Computed values

amorphous InGaZnO4, O atom (bonded to 1 Ga and 3 Zn; 3.66 Å from the defect) at interstitial H (charge -1; as a hydroxyl; nearest metals Zn at 2.6 Å, Zn at 2.7 Å, In at 2.7 Å, In at 2.9 Å and Zn at 3.4 Å)
functional: LAK on r2SCAN geometries
remark: such values missed their lab check; a learned potential made the glass; it may ionize in a larger cell; metals trap two of the electrons, and in HSE06 such forms are almost never as stable as charge +1
¹⁷O C_Q: 1.88 MHz